Calculated properties

According to r²SCAN with HSE06 band edges, a Nb dopant on a C site (Nb_C) in 3C-SiC (remark: a charge may not be stable) has a zero phonon line (electron capture at charge +2) of 1.37 eV, a relaxation energy (electron capture at charge +2) of 0.39 eV, a mean phonon energy (electron capture at charge +2) of 56 meV, a lower bound on the Huang Rhys factor (electron capture at charge +2) of 6.9, a classical barrier to nonradiative capture (electron capture at charge +2) of 0.63 eV and an emission width at 300 K (electron capture at charge +2) of 0.39 eV.
At the r²SCAN with HSE06 band edges level, an As interstitial (Asᵢ) in ordered Hf₀.₅Zr₀.₅O₂ (space group P2₁) (an ordered alloy) (remark: a lower state may be missing) shows a zero phonon line (electron capture at charge +2) of 3.09 eV, a relaxation energy (electron capture at charge +2) of 1.11 eV and an emission width at 300 K (electron capture at charge +2) of 0.67 eV.
According to HSE06, a Be dopant on a Zr site (Be_Zr) in t-ZrO₂ has a zero phonon line (electron capture at charge +4) of 4.65 eV, a relaxation energy (electron capture at charge +4) of 1.62 eV, a mean phonon energy (electron capture at charge +4) of 116 meV, a classical barrier to nonradiative capture (electron capture at charge +4) of 1.42 eV, an emission peak if radiative (electron capture at charge +4) of 3.03 eV and an emission width at 300 K (electron capture at charge +4) of 1.03 eV.
At the HSE06 level, a B dopant on an O site (B_O) in bixbyite Dy₂O₃ shows a zero phonon line (hole capture at charge +3) of 2.74 eV and a relaxation energy (hole capture at charge +3) of 2.70 eV.